Computed values

Al(110) + 17.8 F/nm² (adsorbed on the bare surface), 0.90 nm² cell | r2SCAN+rVV10 (remark: a rebuilt layer, which a real surface needn't reach; from a provisional projection) | initial (pre-modification) average ICOHP of the surviving Al–Al back bonds of a lifted surface Al that gains 6 F from the added atoms -2.69 eV | post-modification mean ICOHP of intact back-bonds to Al, for lifted surface Al bonded to 6 added F -0.73 eV
rearranged model of OH-containing a-Al2O3 with HCl adsorbed at an areal density of 5.4 nm⁻², 1.11 nm² cell | r2SCAN+rVV10 (remark: a rebuilt layer, which a real surface needn't reach; from a provisional projection; one patch of a glass that a learned potential made) | pre-modification mean ICOHP of the back bonds to Al that survive, at surface O that becomes bonded to 1 added H -5.43 eV | final-state average ICOHP of the unbroken back bonds to Al of surface O atoms having 1 added H neighbors -5.42 eV
Cl-covered RuAl(110) at a coverage of 16.0 Cl atoms/nm², starting from the clean surface, 1.00 nm² cell | r2SCAN+rVV10 (remark: a rebuilt layer, which a real surface needn't reach; from a provisional projection; r2SCAN+rVV10's magnetism here may be an artefact) | pre-modification mean ICOHP of the back bonds to Al that survive, at surface Ru that becomes bonded to 2 added Cl -1.92 eV | final-state average ICOHP of the unbroken back bonds to Al of surface Ru atoms having 2 added Cl neighbors -1.69 eV